Calculated properties

Q: What does DFT-r2SCAN give for the fluorine interstitial (F_i) in Aurivillius-phase Ta2Bi2SrO9 [#36] (remark: the guest may have taken a host atom's site)?
A: The nearest-neighbour F–Ta distance, charge state +4 is 2.02 Å, the nearest-neighbour F–Ta distance, charge state +3 is 2.02 Å and the nearest-neighbour F–Ta distance, charge state +1 is 2.15 Å.